Computed values

compound & space group & case & functional & remark & result \\
\hline
B2 LaHg(110) surface & - & thickness t = 13.8 Å & r2SCAN & - & electronic DOS in a window of about ±0.2 eV centered on the Fermi energy 1.163 states/eV per atom \\
BiSb$_{3}$SeTe$_{5}$ & Cm, monoclinic & neutral Sb vacancy (V$_{\mathrm{Sb}}$) (site 3 of 3), 30-atom cell, chemical potentials of the pure elements & optB88-vdW & doubtful: it includes the strain energy of another functional's geometry & ΔE$_{f}$ 1.4 eV \\
Pb$_{5}$S$_{4}$Se(100) surface & C2/m, monoclinic & thickness t = 18.5 Å & PBE & - & electron affinity χ 3.9 eV \\
Al$_{6}$C$_{3}$SeS$_{2}$(10$\bar{1}$0) surface & P31m, trigonal & thickness t = 5.2 Å & PBEsol & - & ionisation energy 4.6 eV \\